formula, symmetry, system, functional, change of the net moment by a vacancy [μB]
Sc3Ag4Al4, Immm, neutral point defect V_Al, DFT-LDA, 0.00